compound	symmetry	method	5d-projected electron count per Ta site in the occupied bands	occupied Ta 5d band centre relative to EF [eV]	4d-projected electron count per Nb site in the occupied bands	occupied Nb 4d band centre relative to EF [eV]	5s-projected electron count per Sn site in the occupied bands	occupied Sn 5s band centre relative to EF [eV]
TaNb4Sn	C2/m	r2SCAN	3.9	-1.81	4.3	-1.83	1.2	-8.36